Simulation summary

Formula & System & Method & Remark & Result \\
\hline
hydroxyl-covered monoclinic HfO2(-111) with OH densities of 2.3 nm⁻² (terminal) and 2.3 nm⁻² (bridging) & Cl atom (in ClF, which has no bond to the surface; bonded to F) of reacted ClF3 (split into ClF2 (on Hf) and F (on Hf)), 0.76 nm⁻² coverage & r2SCAN on r2SCAN+rVV10 geometries & other products may be lower; less sure, as electrons probably drifted into a level that the hole pulls down & net Bader charge of the core-ionized chlorine atom, core-hole charge included 0.68 e; screening electrons gained by the adsorbate with the core hole (Bader count, which overstates charge transfer) 0.39 \\
the transition state of the gas-phase silylation NbCl5 + SiH4 → Nb(SiH3)Cl4 + HCl & singlet path & ωB97X-D3(BJ) & - & breaking niobium–chlorine bond distance 2.77 Å; order of the breaking niobium-chlorine bond from Mayer analysis 0.49; breaking hydrogen–silicon bond distance 1.93 Å; order of the breaking hydrogen-silicon bond from Mayer analysis 0.17; interatomic distance R(Nb-Si) of the incipient bond 2.66 Å; MBO of the forming Nb–Si bond 0.82 \\
tricarbonyl(2,3-dimethylbutadiene)ruthenium adsorbed on bare β-Mo2N(001) & coverage 0.69 per nm², intact & vdW-DF2 & partly dissociated, with a bond stretched by over 18%; the surface is metastable, as it has a lower form & shortest Ru-Mo bond length between adsorbate and surface 2.75 Å \\
freestanding ZrO2 membrane with (011) faces and 7 cation layers, derived from the polar oIII polymorph (Pca2_1) & bulk P ∥ c, clean slab & LDA on r2SCAN+rVV10 geometries & not checked against measurements; it may have no barrier to the lower form; only metastable & vacuum level (VL) offset of the +P face with respect to the −P face -1.49 eV \\